Computed values

Crystal, Space group, Theory, Remark, Wavenumber of the strongest Raman band above 50 cm⁻¹ at the HSE06 level [cm-1]
ordered In0.25Ga0.75N, "Pmc21, No. 26", HSE06, with a line 94% as strong at 533 cm⁻¹, 508